Calculated properties

At the r2SCAN+rVV10 level, Np(IO3)4 (P42/n) shows a convex hull distance ΔE_hull of 6 meV atom⁻¹, an atomization energy per atom of 3.57 eV atom⁻¹, a D_calc of 6.15 g cm⁻³ and a heat of formation with spin-orbit effects included of -0.918 eV atom⁻¹. According to r2SCAN+rVV10, TlCaAsCl6 (P312) has a Cl quadrupolar coupling constant CQ (absolute value) of 25.4 MHz and a frequency of the uppermost Cl NQR line of 13.0 MHz. According to r2SCAN, Ca2YAg3 (Cmmm) has a n(Y 4d) per atom summed over filled states of 2.3, an occupied Y 4d band center relative to the Fermi level of -1.69 eV, a n(Ag 4d) per atom summed over filled states of 9.8 and an occupied Ag 4d band center relative to the Fermi level of -5.07 eV. At the r2SCAN level, TiMo2NiP4 (P-3m1) shows a Ti 3d projected DOS at the Fermi level (states/eV per Ti atom) of 1.30, a Mo 4d projected DOS at the Fermi level (states/eV per Mo atom) of 0.50, a Ni 3d projected DOS at the Fermi level (states/eV per Ni atom) of 0.27 and a P 3p projected DOS at the Fermi level (states/eV per P atom) of 0.11. At the r2SCAN level, Ti2Cu3Al (P63/mmc) shows a n(Ti 3d) per atom summed over filled states of 2.9, an occupied Ti 3d band center relative to the Fermi level of -1.36 eV, a n(Cu 3d) per atom summed over filled states of 9.7, an occupied Cu 3d band center relative to the Fermi level of -3.38 eV, a n(Al 3p) per atom summed over filled states of 2.9 and an occupied Al 3p band center relative to the Fermi level of -3.00 eV. According to r2SCAN, Lu2O2(SO4) (C2/c) has a CBM effective mass of 1.00 m0. At the r2SCAN+U level, Tl3WF7 (R3m) shows a K/μ of 3.72, a longitudinal wave speed cL of 2.40 km s⁻¹, a speed of sound (transverse waves) of 1.07 km s⁻¹, a mean acoustic wave velocity of 1.20 km s⁻¹, a characteristic Debye temperature Θ of 135 K and a minimum lattice thermal conductivity of 0.36 W/mK. At the r2SCAN shifted to the HSE06 gap + SOC level, LuI3 (R-3) shows a direct absorption onset at α = 1 μm⁻¹ of 3.96 eV, a computed blueshift of the absorption onset from the bandgap of 0.41 eV, a direct absorption onset at α = 10 μm⁻¹ of 4.12 eV, a direct absorption coefficient at 589 nm of 0.00 per μm and a η_max of an ideal 0.5 μm thick solar cell (direct transitions only) of 0.0 %. According to r2SCAN, Na2Be2F7 (C2/m) has a mean Bader atomic volume of sodium of 8.7 Å3, a mean Bader atomic volume of beryllium of 1.3 Å3 and a mean Bader atomic volume of fluorine of 16.6 Å3. At the r2SCAN level, KRhTeO6 (P312) shows an effective mass of electrons in the (001) plane of 20 m0. According to r2SCAN+U shifted to the HSE06 gap, Mg(VO)2(PO4)2·4H2O (I4/m) has a direct absorption onset at α = 1 μm⁻¹ of 4.15 eV, a computed blueshift of the absorption onset from the bandgap of 0.29 eV, a direct absorption onset at α = 10 μm⁻¹ of 6.82 eV, a direct absorption coefficient at 589 nm of 0.00 per μm and a η_max of an ideal 0.5 μm thick solar cell (direct transitions only) of 0.0 %. At the r2SCAN level, Ti3VAl2 (P-3m1) shows an average volume per atom of 16.0 Å^3/atom. At the r2SCAN level, Ca7SnN6 (Ibam) shows a mean Bader atomic volume of calcium of 13.7 Å3, a mean Bader atomic volume of tin of 15.7 Å3 and a mean Bader atomic volume of nitrogen of 20.8 Å3. According to r2SCAN, Y2Ge2O7 (C2/m) has a n(O 2p) per atom summed over filled states of 5.0 and a band center ε_2p − E_VBM of occupied O states of -1.77 eV. According to r2SCAN, Sc4CoRh2Au (R-3m) has a n(Au 5d) per atom summed over filled states of 9.5 and an occupied Au 5d band center relative to the Fermi level of -5.59 eV. According to r2SCAN+rVV10, Cs2Pd2Au (R-3m) has a total spin magnetic moment with spin-orbit coupling of 0.26 μB per formula unit. At the r2SCAN+rVV10 level, Ba2AuBi3 (Pmm2) shows a ħω_p (intraband, unscreened) of 2.82 eV, a lowest bare plasma energy over all polarisations of 2.21 eV, an energy of the lowest-lying plasmon of 10.21 eV, a solar absorptivity of the opaque material of 54 %, a visible light transmittance of a 10 nm film of 32 % and a bandwidth of hyperbolic dispersion of 0.29 eV. At the r2SCAN level, FeRuAl2 (P4/mmm) shows an ε2^inter(3 eV) of 9.8 and an ε2^inter(5 eV) of 6.0. At the r2SCAN level, Nb3AsS3 (P63/m) shows a D(EF) of 0.32 per eV per atom. At the r2SCAN level, YbPd2Si2 (I4/mmm) shows an ωp of 4.33 eV, an RMS Fermi velocity of 3.41 ×10⁵ m/s, an electrical resistivity times electron MFP of 11.8 ×10⁻¹⁶ Ω m², a minimum unscreened plasma frequency of 4.16 eV, a maximum plasma frequency of 4.66 eV and a best-axis ρλ of 10.4 ×10⁻¹⁶ Ω m². At the r2SCAN level, SrZnSi2 (Pnma) shows an average Sr Bader charge of 1.34 e, an average Zn Bader charge of 0.08 e and an average Si Bader charge of -0.71 e. At the r2SCAN+rVV10 level, LaRhSb (P63/mmc) shows a L* value of 69, a colour parameter a* of 6, a CIE 1976 b* coordinate of -5 and a metric chroma C*ab of 8. At the r2SCAN+U level, NiPtTaO6 (P42nm) shows a zz component of the Ni electric-field-gradient tensor in its principal axis system of -0.33 ×10²¹ V/m², a Ni quadrupolar asymmetry parameter ηQ of 0.35, a Ni quadrupolar coupling constant CQ (absolute value) of 1.29 MHz, a frequency of the uppermost Ni NQR line of 0.658 MHz, a zz component of the Ta electric-field-gradient tensor in its principal axis system of -9.51 ×10²¹ V/m² and a Ta quadrupolar asymmetry parameter ηQ of 0.94. At the HSE06 level, Ba7Al4Sn9 (Fmm2) shows a computed band gap of 0.00 eV. At the r2SCAN+U level, Sr2UNpO6 (P21/c) shows a magnetic polarization J of 0.36 T. According to r2SCAN+rVV10, C7H8Cl3N4ORe (P-1) has a dE_g/dP of -44.6 meV/GPa, a computed slope of Eg versus the natural logarithm of volume of 0.61 eV, a computed dE_g^dir/d ln V of 0.57 eV and a bulk modulus B of 13.7 GPa. According to r2SCAN, Y8IrAu2 (C2/m) has a n(Y 4d) per atom summed over filled states of 2.1, an occupied Y 4d band center relative to the Fermi level of -1.56 eV, a n(Ir 5d) per atom summed over filled states of 8.0, an occupied Ir 5d band center relative to the Fermi level of -2.79 eV, a n(Au 5d) per atom summed over filled states of 9.5 and an occupied Au 5d band center relative to the Fermi level of -5.04 eV. At the r2SCAN level, La4Ir2Cu (C2/m) shows a mean Bader atomic volume of lanthanum of 28.9 Å3, a mean Bader atomic volume of iridium of 32.1 Å3 and a mean Bader atomic volume of copper of 23.3 Å3. According to r2SCAN+rVV10, PtGa2Cl8 (C2/m) has a CBM effective mass of 6.80 m0. According to r2SCAN, K3NaPu2O6 (C2/c) has an absolute local spin moment on Pu including SOC of 3.44 μB and a total spin magnetic moment with spin-orbit coupling of 7.71 μB per formula unit. According to r2SCAN, LaMgCu2Zn (I-4m2) (remark: metallic, and in good metals electrons carry most of the heat) has a K/μ of 3.36, a longitudinal wave speed cL of 3.97 km s⁻¹, a speed of sound (transverse waves) of 1.83 km s⁻¹, a mean acoustic wave velocity of 2.06 km s⁻¹, a characteristic Debye temperature Θ of 229 K and a minimum lattice thermal conductivity of 0.59 W/mK. According to r2SCAN, SrLa5Ag6 (Cmmm) has a real dielectric function ε1(633 nm) of -1.7 and an absorptive part ε2 of the complex permittivity for 633 nm light of 11.